Calculated properties

bare GaN(10-10), band of the umbrella of CH3 bonded to N (the lower in wavenumber of 2 such; one mode per cell) at the reacting site after the step SiMe3(NMe2) → SiMe3* + NMe2*, 1.0 nm² cell by DFT-PBEsol (remark: not checked against measurements; the product may have lower forms; rough, from few k-points) => per-cell infrared absorption intensity summed over x and y in the surface plane 0.5 km/mol
hydroxylated m-HfO<sub>2</sub>(-111) with 2.3 terminal OH, 2.3 bridging OH and 2.3 H<sub>2</sub>O per nm², N atom (in C6H18N3Sn; bonded to 2 C and Sn, and to Hf of the surface) of the adsorbed product of the step O-H* + Sn(NMe2)4 → O-Sn(NMe2)3* + HNMe2, at a coverage of 0.76/nm² by PBEsol ΔSCF on r²SCAN+rVV10 geometries (remark: not checked against measurements; the product may have lower forms) => N 1s binding energy shift with respect to N bound to 2 C and one Sn in gas-phase TDMASn -0.38 eV
alpha-alumina, carbon-gallium pair (C<sub>Al</sub>–Ga<sub>Al</sub>), charge-state-specific ground-state geometry by DFT-HSE06 (remark: the supercell may bias an open shell's anisotropy; not checked against measurements) => defect level E(+3/+2) − E<sub>v</sub>, hydrostatic strain with ΔV/V₀ = -1.5% 0.202 eV, defect level E(+3/+2) − E<sub>v</sub>, hydrostatic strain with ΔV/V₀ = +1.5% 0.313 eV, ε(+3/+2) − E<sub>VBM</sub> at -2% biaxial (001) strain 0.062 eV, ε(+3/+2) − E<sub>VBM</sub> at +2% biaxial (001) strain 0.261 eV, Fermi level above E<sub>V</sub> at which the stable charge state changes between +3 and +2, for the lowest-energy defect orientation at -1% strain under uniaxial stress along [100] 0.222 eV, Fermi level above E<sub>V</sub> at which the stable charge state changes between +3 and +2, for the lowest-energy defect orientation at +1% strain under uniaxial stress along [100] 0.246 eV
B4 zinc oxide, lithium-sulfur pair (Li<sub>Zn</sub>–S<sub>O</sub>), charge 0, spin 1/2, about Cs symmetry, nucleus: S with 3 Zn at 2.28 to 2.30 Å and 1 Li at 2.43 Å, part of the defect and with the most spin by DD-PBE0 on HSE06 geometries (remark: this charge is never the stable one; the isotropic part lacks core polarization) => isotropic component of the sulfur-33 hyperfine interaction 15.0 MHz, ³³S axial hyperfine coupling constant b (where A∥ = a + 2b) 60.9 MHz
TiBr<sub>4</sub> on Al-terminated Al<sub>3</sub>Ti(110) with 17.1 H atoms per nm² preadsorbed, cell cross-section 1.4 nm^2 by rev-vdW-DF2 (remark: the search may have missed a lower arrangement of the layer) => Δφ on adsorption 0.66 eV, highest-frequency harmonic mode of the adsorbate 352 cm^-1
acid-hydrolytic rupture of the Si–N linkage of Si(NH<sub>2</sub>)<sub>3</sub>-NH<sub>2</sub> (a molecular model of silicon nitride) by H<sub>3</sub>O⁺ in aqueous media, etchant 1 mol dm⁻³, 1 additional explicit solvent water, associative mechanism by r²SCAN-D4/SMD//B3LYP-D4 (remark: this method missed its lab check; with so few waters the separated reactants lie too high, so the etchant seems too reactive) => G(reactant complex) − G(separated reactants) at 25 °C -51.9 kJ/mol, free energy of the Si–O bond-forming transition state TS1 relative to the isolated reactants at 25 °C -24.4 kJ/mol, free-energy difference at 25 °C (first intermediate, an adduct, minus separated reactants) -33.0 kJ/mol, relative Gibbs energy of TS2 (2 H transfers, 25 °C, separated reactants = 0) -34.5 kJ/mol, Gibbs energy ΔG of the 2nd intermediate (addition complex) relative to the infinitely separated reactants at 25 °C -115.0 kJ/mol, G<sub>rel</sub> of the 3rd TS (Si-N bond-breaking step, T = 25 °C, zero at isolated reactants) -79.2 kJ/mol
zinc-blende AlN co-doped with 2.08% Si on the cation sublattice and 2.08% C on the anion sublattice, σ = 0, single SQS configuration, Al<sub>47</sub>SiCN<sub>47</sub> by DFT-PBEsol (remark: not checked against measurements) => energy relative to the wurtzite-type (B4) structure 44.1 meV per formula unit
HfOF<sub>2</sub> in the amorphous phase, reaction Hf* + 4 F* + TMEDA(g) → Hf vacancy + HfF4(TMEDA)(g) (TMEDA = tetramethylethylenediamine) at a top Hf atom (originally bonded to 6 F), 1.39 nm^2 surface supercell by ωB97M-V//r²SCAN+rVV10 (remark: not checked against measurements; one site of one small amorphous model) => overall reaction energy per atom removed 0.86 eV
amorphous oxide with a metal composition of In:Ga:Zn = 1:1:2, Zn atom (bonded to 4 O; 3.87 Å from the defect) at an O vacancy holding one H (charge -1; as H on metal; the missing O was bonded to 2 In and 2 Zn; nearest metals Zn at 1.9 Å, In at 2.1 Å, Zn at 2.7 Å, In at 3.0 Å and Ga at 3.2 Å) by DFT-r2SCAN (remark: such values missed their lab check; a learned potential made the glass; metals trap two of the electrons, and in HSE06 such forms are almost never as stable as charge +1; the sign means little, as η is near 1) => zinc-67 quadrupolar coupling C_Q -10.7 MHz, asymmetry parameter of the nuclear quadrupole interaction 0.99
reaction Zr(Cp)* → Zr(cyclo[CCHCHCHCH])* + H* on Al-terminated D023-ZrAl3(110) by rev-vdW-DF2 (remark: this method missed its lab check) => activation barrier relative to the adsorbed reactant 1.76 eV
wet-etch step in which H<sub>3</sub>PO<sub>4</sub> and H<sub>3</sub>O⁺ in water jointly break the Si-O bond of the SiO<sub>2</sub> cluster model Si(OSiH<sub>3</sub>)(OH)<sub>2</sub>-OSiH<sub>3</sub>, microsolvated by 3 additional H2O, c(preassociated etchant) = 1 mol/L, associative path by ωB97M-V/C-PCM//B3LYP-D4 (remark: this method missed its lab check; the change with temperature is unreliable) => log10 of the per-bond transition state theory rate in s⁻¹ at 80 °C with 1 M preformed etchant complex -1.1, log10 of the per-bond transition state theory rate in s⁻¹ at 160 °C with 1 M preformed etchant complex -0.9
Al<sub>3</sub>Ru<sub>2</sub> (space group I4/mmm), migration of the helium interstitial by PBEsol on rescaled r²SCAN geometries (remark: not checked against measurements; reaching this path from the most stable site may cost more) => migration energy for three-dimensional diffusion excluding zero-point energy 1.11 eV, 3D diffusion barrier with r2SCAN zero-point correction 1.09 eV